Computed values

r2SCAN+rVV10 run on Q³ α-cristobalite SiO2(101) surface (4.9 SiOH nm⁻²), gain peak (mostly the O-H stretch of weakly hydrogen-bonded OH bonded to Si) in the infrared difference spectrum (after less before, reacting groups only, field normal to the surface, 20 cm-1 line width) of the step O-H* + Hf(OMe)4 → O-Hf(OMe)3* + MeOH, 1.6 nm² cell (remark: not checked against measurements; the product may have lower forms) finished: IR intensity increase ΔI per cell, as one line of the same peak height = 12 km/mol